{"compound": "ordered InP0.4As0.6", "space_group": "R3m", "method": "PET-MAD-S 1.6 (machine-learned potential)", "remark": "without LO-TO splitting", "ω_max(Γ) [cm^-1]": 323}
{"compound": "ZnMnS2", "space_group": "P4/mmm", "method": "PET-OMat-S (machine-learned potential)", "remark": "without LO-TO splitting", "ω_max(Γ) [cm^-1]": 257}
{"compound": "HfZrSnSe6", "space_group": "P312", "method": "PBE+D3(BJ)", "remark": "without LO-TO splitting", "ω_max(Γ) [cm^-1]": 237}
{"compound": "SnSi2Ge3", "space_group": "P3m1", "method": "GGA-PBEsol", "remark": "without LO-TO splitting", "ω_max(Γ) [cm^-1]": 392}